First-principles data

| Formula | Space group | Case | Functional | Remark | Average nearest-neighbor distance [Å] | Film thickness t from the outermost nuclear positions [Å] | Minimum interatomic distance [Å] |
|---|---|---|---|---|---|---|---|
| NiCoSi4 | R-3m | (11-20) surface, 5.7 Å film | DFT-PBE | - | 2.313 | 3.872 | 2.296 |
| monoclinic ScAlGaN3 (010) | C2/c, monoclinic | 4.6 Å thick | DFT-PBE | - | 2.063 | 2.973 | 2.034 |
| AgFeAs | P4/nmm | (001) surface, 12.2 Å film | DFT-PBE | doubtful | 2.483 | 10.05 | 2.360 |
| rhombohedral ordered InP0.5Sb0.5 (11-20) | R3m, rhombohedral | 8.8 Å thick | DFT-PBEsol | - | 2.600 | 7.680 | 2.523 |